monoclinic ordered GaSe0.75S0.25 in Cm, No. 8
functional: DFT-LDA
excess enthalpy over a mechanical mixture of R3m GaSe and R3m GaS: 5.778 meV atom⁻¹